Simulation summary

compound & symmetry & case & theory & remark & result & observed \\
\hline
Mg2CdAs2 & P63mc & (21-30) surface & DFT (r2SCAN) & - & γ$_{surf}$ 0.50 J m-2 & - \\
Sn$_2$SiS$_4$ & P2$_1$/c & - & r²SCAN+rVV10 & - & B$_0$ 18 GPa & - \\
LaScGe & P4/nmm & - & DFT (r2SCAN) & - & B$_0$ 63 GPa & - \\
Na2Ta2WS6 & Cmc21 & - & DFT (r2SCAN) & - & theoretical density 6.30 g/cc; energy relative to competing phases 5 meV/atom; cohesive energy 5.23 eV per atom & - \\
plumbic oxide & P2$_1$/c & - & DFT (r2SCAN) & - & theoretical density 9.58 g/cc; energy relative to competing phases -41 meV/atom; cohesive energy 3.79 eV per atom; DOS(E$_F$) 0.02 per eV per atom & PbO2 (plattnerite (tetragonal), P42/mnm): density = 9.4 g/cm³; PbO2 (tetragonal, P42/mnm): cohesive energy = 3.3235 eV per atom (0 K) \\
Cs$_3$Zn$_3$As$_2$P & Cmcm & (201)-oriented surface & DFT (r2SCAN) & - & γ$_{surf}$ 0.34 J m-2 & - \\
Ca$_6$Zr$_7$Ti(BO$_3$)$_{14}$ & R$\bar{3}$ & - & DFT (r2SCAN) & the magnetic order is undecided & net spin moment 0.03 μB/atom & - \\
Y$_6$Pd$_{16}$Ga$_7$ & Fm$\bar{3}$m & - & DFT (r2SCAN) & - & theoretical density 9.00 g/cc; energy relative to competing phases 4 meV/atom; cohesive energy 4.68 eV per atom; DOS(E$_F$) 0.58 per eV per atom & - \\
ZnIn$_7$W$_{12}$O$_{48}$ & P1 & - & DFT (r2SCAN) & - & theoretical density 5.17 g/cc; energy relative to competing phases 43 meV/atom; cohesive energy 5.80 eV per atom & - \\
Bi$_{23}$CuAl$_8$O$_{48}$ & P1 & - & r²SCANh & - & net spin moment 0.00 μB/atom & - \\
CsY$_2$InSe$_4$ & Pm & - & DFT (r2SCAN) & - & B$_0$ 24 GPa & - \\
HfSiAs & P4/nmm & - & DFT (r2SCAN) & - & calculated energy band gap 0.00 eV & - \\